Simulation summary

formula & system & theory & remark & Arrhenius activation energy E$_a$ with the adsorbed state as initial state, T = 250 °C [eV] & log10 of the surface reaction rate constant relative to the adsorbed state, k in s⁻¹, T = 250 °C & log10(k_−1/s⁻¹) for the reverse step at 250 °C & log10 of the reactive uptake coefficient at 250 °C \\
\hline
non-crystalline Si$_3$N$_4$ with 4.3 surface NH$_2$ and 4.3 surface NH per square nanometer & reaction N-H* + Ti(NMe2)4 → N-Ti(NMe2)3* + HNMe2 (Ti(NMe2)4 = tetrakis(dimethylamido)titanium) at a full inhibitor layer of acetic acid (bound by AcOH + NH2* → C2H3O2* + NH3; 4.3 per nm²), less one molecule per cell,, supercell area 1.16 nm², p$_{gas}$ = 10 Pa & transition-state theory on ωB97M-V//r2SCAN+rVV10 & not checked against measurements; from a constrained structure, not a true saddle; its edge-sharing tetrahedra may be unusually reactive; one patch of a glass that a learned potential made; the slab has a lower form; with estimated vibrations & 0.94 & 1.8 & 8.5 & -8.5 \\